{"formula": "MgIn", "sg": "P4/mmm", "case": "+2% biaxial strain in the (110) plane", "xc": "DFT (PBE)", "calculated band gap [eV]": 0.00}